First-principles data

BiSF (P3m1), sheet, 3 layers
functional: r2SCAN+rVV10
remark: doubtful
ionization potential: 7.27 eV

(110) CuNb2Ti surface (#99), slab thickness = 4.6 Å
functional: r2SCAN
surface energy: 2.06 J/m²

YbPd2 (Fd-3m)
functional: SevenNet-l3i5 (machine-learned potential)
formation energy: -0.80 eV per atom

Rh3FeSc4 (#139)
functional: r2SCAN
remark: without LO-TO splitting
highest zone-center phonon frequency: 333 cm⁻¹

TlScGeCl6, (11-20)-oriented film, approximately 10 Å thick, indexed in the ordered unit cell, with F on the outermost Cl sites
functional: N12-SX
ionization potential: 6.94 eV

V2Ru3Ir3 (P-6m2), Au substituting for Ir, 1 in 9
functional: r2SCAN
density of states within about 0.4 eV of the Fermi level: 0.937 states/eV per atom

MoW4Ta (#11), Ti dopant on a Ta site (Ti_Ta), 1/4 substitution
functional: HSE06
density of states within about 0.4 eV of the Fermi level: 0.332 states/eV per atom

SnV4C2Se (#187), B dopant on a C site (B_C), 1/8 substitution
functional: r2SCAN
density of states within about 0.4 eV of the Fermi level: 0.699 states/eV per atom

nickel disilicide, (311)-oriented film, approximately 15 Å thick
functional: LDA
density of states within about 0.2 eV of the Fermi level: 0.209 states/eV per atom

Al2InNAs2 (#119), neutral interstitial As (As_i), pure-element reservoirs, 30-atom supercell
functional: PBEsol
formation energy: 0.17 eV

SnCoLa5 (#123), neutral Co on the Sn site (Co_Sn), pure-element reservoirs, 28-atom supercell
functional: BEEF-vdW
remark: doubtful: it includes the strain energy of another functional's geometry
formation energy: 2.98 eV

(001) Ga3Pd2Mg2 surface (#12), slab thickness = 6.2 Å
functional: HSE06
calculated band gap: 0.00 eV